Simulation summary

| compound | symmetry | system | method | remark | result |
|---|---|---|---|---|---|
| amorphous multicomponent oxide with In, Ga and Zn cations in a mole ratio of 5:1:3 | - | O atom (bonded to 4 In; 3.70 Å from the defect) at an O vacancy (charge 0; the missing O was bonded to 3 In; nearest metals In at 2.0 Å, Zn at 2.2 Å, In at 2.4 Å, In at 2.5 Å and In at 2.9 Å) | r2SCAN | such values missed their lab check; a learned potential made the glass; the structure isn't a minimum in HSE06; it may ionize in a larger cell | C_Q (e²qQ/h) of ¹⁷O 4.09 MHz; asymmetry parameter of the nuclear quadrupole interaction 0.43 |
| AlMe2Cl adsorbed on bare GaN(10-10) | - | coverage 1.01 per nm², intact | r2SCAN+rVV10 | at best metastable, as a reacted form is lower in r2SCAN+rVV10 | substrate deformation energy E$_{def}$,sub 0.33 eV; distortion energy of the adsorbate, E$_{dist}$,ads 1.00 eV; interaction energy between the deformed adsorbate and the deformed surface -4.27 eV; nonlocal dispersion component of E$_{ads}$ -0.42 eV |
| gas-phase dissociation Ru(CO)4(CNMe)⁺ → Ru(CO)4⁺ + CNMe | - | CNMe: methyl isocyanide | ωB97M-V//ωB97X-D3(BJ) | not checked against measurements; far from the other functionals | dissociation energy D_0 2.06 eV |
| restructured a-Ta$_{2}$O$_{5}$ with OH groups after adsorption of 3.1 HF molecules per nm² | - | lateral cell area of 1.27 nm² | r2SCAN+rVV10 | one patch of a glass that a learned potential made | Q$_{Bader}$ (mean, before modification) of surface Ta that ends up bonded to 1 added F 3.02 e; mean Bader charge of surface Ta bonded to 1 added F, after modification 3.11 e; d$_{bb}$(Ta–O), mean over intact back bonds, before modification, surface Ta bonded to 1 added F 1.970 Å; mean Ta–O back-bond length after modification, intact back bonds of surface Ta bonded to 1 added F 1.991 Å |
| rhombohedral LaAlO3 | R-3c | interstitial H | r2SCAN | - | Bader charge on H for defect charge state q = +1 0.55 e; Bader charge on H for defect charge state q = -1 -0.43 e |
| SiON wet-etch step in which HF cleaves the Si-O bond of the model cluster Si(NH$_{2}$)$_{2}$(OH)-OSiH$_{3}$ in water | - | explicit solvation by 3 further H2O, 1 mol dm⁻³ etchant, by an associative mechanism | DLPNO-CCSD(T)/CBS//B3LYP-D4 plus ωB97M-V/SMD solvation | this method missed its lab check | Gibbs free energy change for forming the third intermediate (adduct) from the isolated reactants at 25 °C -43.6 kJ mol⁻¹; ΔG(TS4) vs. separated reactants (Si-F formation, 25 °C) -9.9 kJ mol⁻¹; free energy of the adduct INT4 relative to the isolated reactants at 25 °C -70.0 kJ mol⁻¹; relative free energy ΔG of the Si–O bond-breaking transition state TS5 at 25 °C (separated reactants taken as zero) 8.8 kJ mol⁻¹; Gibbs free energy change from the separated reactants to the product complex at 25 °C -36.3 kJ mol⁻¹ |
| methyl-functionalized amorphous SiO$_{2}$ (model of SiOCH) with 2.8 Si-CH$_{3}$/nm² and 1.4 OH/nm² | - | reaction C-H* + RuO4 → C-(RuO4·H)* at a full inhibitor layer of acetic acid (bound by AcOH + OH* → C2H3O2* + H2O; 0.7 per nm²), cell footprint 1.45 nm², gas pressure set to 10 Pa | transition-state theory on rev-vdW-DF2//r2SCAN+rVV10 | not checked against measurements; one patch of a glass that a learned potential made; the product can fall back, so it assumes a further step that takes 1 s; the slab may have a lower form; with estimated vibrations | base-10 logarithm of the per-site net rate in s⁻¹ at 150 °C, assuming no competing reactions -8.8; base-10 logarithm of the per-site net rate in s⁻¹ at 250 °C, assuming no competing reactions -7.8; base-10 logarithm of the per-site net rate in s⁻¹ at 350 °C, assuming no competing reactions -8.6 |
| originally adsorbate-free Ge(100) with buckled dimer rows in p(2×2) order, with 0.8 O nm⁻² added by adsorption | - | reaction 1/2 O2(g) → O(surface), lateral cell area of 1.28 nm² | rev-vdW-DF2//r2SCAN+rVV10 | r2SCAN+rVV10 missed its lab check on metals; a rebuilt layer, which a real surface needn't reach | avg. reaction energy, zero to current coverage -2.45 eV |
| amorphous InZnO_x (In/Zn = 1/5) | - | O atom (neighbours Zn at 1.89 Å (which has 4 O), Zn at 1.92 Å (4 O), Zn at 1.96 Å (4 O), Zn at 2.04 Å (5 O); 3.36 Å from the defect) at an O vacancy (charge +2; the missing O was bonded to 4 Zn; nearest metals Zn at 1.7 Å, Zn at 2.1 Å, Zn at 2.9 Å, Zn at 2.9 Å and Zn at 3.0 Å) | LAK on r2SCAN geometries | such values missed their lab check; a learned potential made the glass | C_Q (e²qQ/h) of ¹⁷O 1.45 MHz; asymmetry parameter of the nuclear quadrupole interaction 0.88 |
| amorphous multicomponent oxide with In, Ga and Zn cations in a mole ratio of 2:1:2 | - | O atom (bonded to 1 In and 3 Zn; 3.52 Å from the defect) at interstitial H (charge -1; as a hydroxyl; nearest metals Zn at 2.4 Å, In at 2.5 Å, Zn at 2.7 Å, Zn at 2.7 Å and In at 2.9 Å) | r2SCAN | not checked against measurements; a learned potential made the glass; metals trap two of the electrons, and in HSE06 such forms are almost never as stable as charge +1; includes a lasting rearrangement of the glass; without the cell's charged background, about 0.2 eV higher per unit of positive charge; with the core hole its sign may differ | O 1s BE shift (initial state only) vs. mean O BE of the defect-free film 0.81 eV; initial-state O 1s core-level shift (CLS) from the same atom's binding energy in the pristine structure 0.42 eV |
| (2×2)-O_hcp/Ru(0001) at θ_O = 0.25 | - | P atom (in PH2; bonded to 2 H, and to 3 Ru of the surface) of reacted PH3 (split into PH2 (on Ru) and H (on Ru)), areal coverage of 0.99 per square nanometer | r2SCAN on r2SCAN+rVV10 geometries | other products may be lower | Bader charge on P in the ground state 0.99 e; net Bader charge of the core-ionized phosphorus atom, core-hole charge included -0.02 e; Bader electrons gained by the adsorbate upon core-hole creation (overestimates the charge transfer) 1.01 |
| e + Mo(CF$_{3}$)F$_{5}$ → CF$_{3}$ + MoF$_{5}$+ + 2e (dissociative ionization, gas phase) | - | - | PBE0-D3(BJ)//ωB97X-D3(BJ) | not checked against measurements | thermochemical threshold E$_{th}$(0 K) 10.86 eV |
| V_O defect in amorphous In-Ga-Zn oxide, In/Ga/Zn = 3/2/1 | - | sample #1, 174 atoms | DD-PBE0 | a learned potential made the glass; not checked against measurements; the highest saddle's energy is only estimated | effective long-range hopping barrier with the deepest site as energy zero, charge +2 1.56 eV |
| amorphous multicomponent oxide with In, Ga and Zn cations in a mole ratio of 2:1:1 | - | O atom (bonded to 1 In, 1 Ga and 1 Zn; 3.70 Å from the defect) at an O vacancy (charge 0; the missing O was bonded to 1 In, 1 Ga and 1 Zn; nearest metals Ga at 1.4 Å, In at 1.8 Å, Zn at 2.0 Å, In at 3.6 Å and In at 3.8 Å) | LAK on r2SCAN geometries | such values missed their lab check; a learned potential made the glass | C_Q (e²qQ/h) of ¹⁷O 3.79 MHz |
| Lu$_{3}$Pt$_{4}$ | R$\bar{3}$, no. 148 | r²SCAN geometry | PBEsol + Boltzmann transport with a constant mean free path | not checked against measurements | transverse orbital magnetoresistance Δρ/ρ at Bλ = 100 T nm (averaged over three axes) 2.8 %; transverse orbital magnetoresistance Δρ/ρ at Bλ = 1000 T nm (averaged over three axes) 60 %; longitudinal Lorentz-force magnetoresistance Δρ/ρ$_{0}$ (three-axis mean, B × mean free path = 100 T nm) 1.5 %; longitudinal Lorentz-force magnetoresistance Δρ/ρ$_{0}$ (three-axis mean, B × mean free path = 1000 T nm) 26 % |
| atomic I adsorbed on Al-terminated θ-CuAl2(001) precovered with 13.7 O per nm² | - | simulation cell of 1.46 nm² in the surface plane | rev-vdW-DF2 | this method missed its lab check on clean surfaces; the surface itself rearranges; the layer rearranges into a lower form than its reference; the layer has a lower arrangement that the search missed; may include a further rebuilding of the surface | ΔE$_{ads}$ (negative for stable adsorption) -3.29 eV; change in adsorption energy relative to the clean surface (positive = weaker binding) -0.45 eV |